| compound | space group | case | theory | γ_surf [J m⁻²] |
|---|---|---|---|---|
| strontium palladium oxide (Sr₂PdO₃) | Immm | (010) face, 7.9 Å film | CHGNet 0.3.0 (machine-learned potential) | 0.64 |